r2SCAN meta-GGA run on ZrSi2-type hafnium disilicide (110) surface, 10.7 Å thin film (remark: doubtful: it includes the strain energy of another functional's geometry) finished: surface energy = 1.94 J/m²
WC run on L10 iron platinum (110) surface (space group P4/mmm), 5.7 Å thin film (remark: doubtful: it includes the strain energy of another functional's geometry) finished: surface energy = 2.67 J/m²
GGA-PBE run on FeBiI (100) surface (space group Pmn21), 5.6 Å thin film (remark: doubtful) finished: surface energy = 0.31 J/m²
GGA-PBE run on Ti4NbN5 (001) surface (space group Immm), 22.8 Å thin film finished: surface energy = 2.54 J/m²